Simulation summary

Crystal	Symmetry	Method	Remark	Result
NaTcO(AsO$_{4}$)	Pnma	r2SCAN	-	volume 12.7 Å³ per atom
Cs$_{2}$TlMnF$_{6}$	I4/mmm	r2SCAN	the magnetic order is undecided	net magnetic moment 0.40 μB per atom